Computed values

Crystal & Symmetry & Case & Theory & Remark & Result \\
\hline
C (carbon) & Fd-3m, No. 227 & substitutional sulfur atom, charge state +2 & r²SCAN & such values missed their lab check & initial-state E$_{B}$(defective) − E$_{B}$(pristine) for C 1s, averaged over 4 atoms 1.7 Å from the defect center 2.97 eV; initial-state E$_{B}$(defective) − E$_{B}$(pristine) for C 1s, averaged over 11 atoms 2.6 Å from the defect center 1.99 eV \\
4H-silicon carbide & - & carbon-carbon pair (C$_{\mathrm{i}}$–C$_{\mathrm{i}}$), 4H polytype, charge +2, on the C site with 4 Si at 1.88 to 1.90 Å and the C site with 4 Si at 1.89 Å & r²SCAN & such values missed their lab check & initial-state E$_{B}$(defective) − E$_{B}$(pristine) for C 1s, averaged over 2 atoms 0.6 Å from the defect center 2.76 eV; carbon 1s initial-state core-level shift (CLS) in binding energy with respect to the pristine crystal, for the one atom with the lower value among 2 inequivalent types 1.9 Å from the center of the defect 1.57 eV; initial-state chemical shift of the carbon 1s binding energy, referenced to the perfect lattice, for the atom with the higher value of 2 distinct kinds lying 1.9 Å from the centre of the defect 1.66 eV; initial-state E$_{B}$(defective) − E$_{B}$(pristine) for C 1s, averaged over 2 atoms 2.7 Å from the defect center 0.94 eV; initial-state E$_{B}$(defective) − E$_{B}$(pristine) for C 1s, averaged over 2 atoms 2.9 Å from the defect center 1.04 eV; initial-state C 1s core-level binding energy shift relative to the pristine crystal for an atom 3.4 Å from the defect center 0.88 eV \\